1. (0001)-oriented beta-Si3N4 with surface concentrations of 6.0 NH2/nm2 and 6.0 NH/nm2, reaction N-H* + SiMe2Cl2 → N-SiMe2Cl* + HCl (first ligand exchange), in-plane supercell area of 1.50 nm²: transition-state theory on HSE06-D3(BJ)//r²SCAN+rVV10 with a CCSD(T) cluster correction (remark: r2SCAN+rVV10 missed its lab check on barriers) log_10 r for barrier crossing from the gas phase (r in s⁻¹ per unoccupied site, p = 1 Torr, T = 100 °C) -4.4, log_10 r for barrier crossing from the gas phase (r in s⁻¹ per unoccupied site, p = 1 Torr, T = 200 °C) -3.6, log_10 r for barrier crossing from the gas phase (r in s⁻¹ per unoccupied site, p = 1 Torr, T = 300 °C) -3.0, log_10 r for barrier crossing from the gas phase (r in s⁻¹ per unoccupied site, p = 1 Torr, T = 400 °C) -2.6, lg(k/s⁻¹) for passage over the barrier from the adsorbed state at 100 °C 2.0, lg(k/s⁻¹) for passage over the barrier from the adsorbed state at 200 °C 4.0
2. h-BN in P63/mmc, B on N's site next to O on N's site, at the measured lattice, charge -1, atom: O with 3 B at 1.44 to 1.59 Å, part of the defect: r²SCAN ΔSCF (remark: such values missed their lab check) O 1s core-level shift with respect to O_N in the +1 charge state -2.56 eV, initial-state term of ΔE_B(O 1s) (reference: O on the N site, defect charge +1) -2.39 eV, final-state contribution to the O 1s core-level shift relative to O on the N site in charge state +1 -0.17 eV
3. (101) face of low cristobalite (SiO2) bearing 4.9 Cl atoms per nm², etch step (*O)2SiCl2 + HF(g) → (*O)SiCl2F + *OH (HF breaking the Si-O back bond; once the site has reacted with 1 HCl), simulation cell of 1.63 nm²: r²SCAN+rVV10 ΔZPE‡ (relative to the adsorbed state) -0.04 eV, zero-point correction to the barrier measured from the separated reactants 0.02 eV, zero-point energy term in the adsorption energy of the pre-reaction complex 0.06 eV, ΔZPE of reaction, from isolated reactants to product 0.10 eV
4. an O vacancy near the interface of ZrO2/SiO2 on Si(001), 3.7 Å into the amorphous ZrO2 from interface 3, the second interface of SiO2 with ZrO2, at a site bonded to 3 Zr, Fermi level at the VBM of Si, against O2 molecules: HSE06 (remark: one site in one model; a lower structure may be missing; not checked against measurements) defect formation energy in charge state +2 4.90 eV
5. AlTi2C in P63/mmc, #194, vacancy-mediated scandium diffusion, substituting for Al, as a complex with a vacant Al site: RPBE on r²SCAN geometries (remark: not checked against measurements; a structure wasn't relaxed in its final electronic state; activation energies built on it missed their lab check) E_m in the (001) plane 0.96 eV, E_saddle,max (solute hops) − E_min (solute–vacancy pair) 0.74 eV
6. bare Ag(111) surface, ordered monolayer of the phosphonic acid C11H25O3P (R-PO(OH)2 → RPO3H* + ½ H2, R = undecyl), molecules packed at 3.47 per nm², 1 to a cell: rev-vdW-DF2 (remark: this kind of calculation missed its lab check; such tilts were far too large) θ_tilt of the chains (vs surface normal) 52 deg
7. amorphous InZnO_x (In/Zn = 2/1), In atom (bonded to 5 O; 3.87 Å from the defect) at two interstitial H from a split H2 (charge 0; as one H on metal and a hydroxyl; the metals nearest to either H are Zn at 1.6 Å, Zn at 1.7 Å, In at 2.6 Å, Zn at 2.6 Å and In at 2.6 Å): LAK on r²SCAN geometries (remark: such values missed their lab check, which had only other elements; a learned potential made the glass) C_Q(¹¹⁵In) -204 MHz
8. MFM capacitor at V = 0 (film: Pca21 ZrO2 (001), both electrodes: Mo (110)), 8 cation planes thick, bcc Mo strained to fit the film, abrupt single-domain model, polarization counted from cubic fluorite, with 1 O added for each outermost cation at its top interface, polarized toward the top interface: PBEsol with a finer k-mesh on r²SCAN+rVV10 geometries (remark: the same calculation in HSE06 missed its lab check) n-type Schottky barrier with polarisation pointing away from the interface 1.17 eV, electron Schottky barrier height with polarization pointing toward the interface 1.19 eV, hole barrier Φ_h at the interface with negative bound polarization charge 2.67 eV, hole SBH at the interface on the head side of the polarization vector 2.65 eV